Simulation summary

formula	symmetry	system	experimental value	functional	remark	result
Ti2HfBa3O9	Cmm2	-	-	DFT (PBEsol)	doubtful	hole mass (harmonic mean over directions) 1.162 m_e
Ta2O5	Cm	-	-	LAK	-	hole mass (harmonic mean over directions) 2.312 m_e
BaCaTi2O6	Fm-3m	-	-	vdW-DF-cx	doubtful	hole mass (harmonic mean over directions) 1.145 m_e
HfAl2MgO6	R32	-	-	DFT (PBE)	-	hole mass (harmonic mean over directions) 0.803 m_e
Al2Cu2Se3Te	C2	under uniaxial strain of +0.8% in the [100] direction	-	DFT (PBE)	-	hole mass (harmonic mean over directions) 0.296 m_e; energy relative to the unstrained cell 0.282 meV/atom; uniaxial stress, positive in tension 0.501 GPa
GaInCu2O4	P-3m1	-	-	DFT (PBEsol)	doubtful	hole mass (harmonic mean over directions) 2.931 m_e
Pd2CsO3	R-3m	-	-	RPBE	doubtful	hole mass (harmonic mean over directions) 1.120 m_e
TlKBr2	P-3m1	-	-	DFT (PBEsol)	-	hole mass (harmonic mean over directions) 1.033 m_e; shear modulus (Hill average) 7.02 GPa; Young's modulus (Hill average) 18.65 GPa; elastic constant C11 22.67 GPa; elastic constant C12 14.77 GPa
In3Al3PAs5	Cm	-1.5% uniaxial strain along [001]	-	DFT-LDA	-	hole mass (harmonic mean over directions) 0.125 m_e
MnLi2F6	P42/mnm	-2.4% isotropic strain within the (001) plane	-	RPBE	-	hole mass (harmonic mean over directions) 6.022 m_e; largest spin moment on one atom 2.641 μB
Al2InN3	Cc	+0.75% isotropic strain within the (010) plane	-	DFT (PBEsol)	-	hole mass (harmonic mean over directions) 0.689 m_e; energy relative to the unstrained cell 1.291 meV/atom; mean in-plane stress, positive in tension 2.435 GPa
spinel Zr3N4	-	-	-	DFT (PBE)	-	hole mass (harmonic mean over directions) 0.643 m_e
Mo2SeTe3	P3m1	+2.4% (0001) biaxial strain, out-of-plane dimension fixed	-	DFT-LDA	-	hole mass (harmonic mean over directions) 1.119 m_e
ZnMgO2	Pm	-	-	DFT (PBEsol)	doubtful	hole mass (harmonic mean over directions) 0.776 m_e
TiAl2BaO6	R32	-	-	DFT (PBE)	-	hole mass (harmonic mean over directions) 0.977 m_e
HfSr2Si2O8	P4bm	-	-	DFT (PBE)	doubtful	hole mass (harmonic mean over directions) 7.509 m_e
cubic perovskite CdCsF3	-	+3% isotropic strain within the (111) plane	-	DFT-LDA	doubtful	hole mass (harmonic mean over directions) 1.008 m_e
HgLa4ZnSe8	I-4	+2% isotropic strain within the (001) plane	-	DFT (PBE)	-	hole mass (harmonic mean over directions) 0.793 m_e; energy relative to the unstrained cell 4.755 meV/atom; mean in-plane stress, positive in tension 1.222 GPa
InAlO3	I4/mcm	-	-	DFT (PBE)	doubtful	hole mass (harmonic mean over directions) 2.340 m_e
Ga5P2As3	R3m	-3% isotropic strain within the (0001) plane	-	DFT (PBE)	-	hole mass (harmonic mean over directions) 0.121 m_e; energy relative to the unstrained cell 21.23 meV/atom; mean in-plane stress, positive in tension -5.324 GPa
TaLaO4	P-4m2	-	-	r2SCAN meta-GGA	doubtful	hole mass (harmonic mean over directions) 6.791 m_e
In2ScYN4	Pmm2	under uniaxial strain of +1.6% in the [100] direction	-	mBJ	doubtful	hole mass (harmonic mean over directions) 0.796 m_e
3C-SiC	F-43m	-	hole mass = 0.45 m_e (3C)	MS2	-	hole mass (harmonic mean over directions) 0.500 m_e
ZrSi2O6	C222	+3.6% isotropic strain within the (001) plane	-	r2SCAN meta-GGA	doubtful	hole mass (harmonic mean over directions) 2.370 m_e